Simulation summary

aqueous [Si(C4H4O5)(OH)3]⁻ ion, trigonal bipyramidal, singlet, ligand bound by 1 alcohol O and 1 carboxyl O, protonated at carboxyl O; ligand, in any protonation state: L-malate by B3LYP-D4/C-PCM with no outer waters → bond length from Si to the ligand's alcohol O 1.693 Å, bond length from Si to the ligand's carboxyl O 1.895 Å, shortest bond length from Si to hydroxide 1.675 Å, longest bond length from Si to hydroxide 1.724 Å